4H-SiC (P63mc) with a substitutional Cd concentration of 1.3×10²¹/cm³ (2.78% of C lattice sites) (neutral impurity under periodic boundary conditions, hexagonal-layer site surrounded by 4 Si, site-symmetry group 3m, cell held at the undoped r2SCAN lattice, without spin-orbit coupling) was studied in HSE06 on r2SCAN geometries (remark: not checked against measurements; another form is close in energy, and other methods may prefer it), where its theoretical mean energy of the majority-spin Cd p level in the gap (above the valence band edge) equals 1.76 eV, its theoretical bottom of the majority-spin Cd p level in the gap (above the valence band edge) equals 1.72 eV, its theoretical top of the majority-spin Cd p level in the gap (above the valence band edge) equals 1.82 eV, its filling of the majority-spin Cd p level in the gap equals 100 % and its share on Cd of the majority-spin Cd p level in the gap equals 30 %.